DFT results

Formula  Symmetry  Theory  Result
Th2Pd2In  #127  DFT-r2SCAN  reflectance (450 nm) 48 %; reflectance (550 nm) 54 %; reflectance (633 nm) 55 %; reflectance (650 nm) 55 %
MnNiRuGe  #216  DFT-r2SCAN  shear modulus 78.7 GPa; Young's modulus 209 GPa; Poisson ratio 0.33; density 9.25 g/cm³; hydrostatic bulk modulus 204 GPa; universal anisotropy index 0.74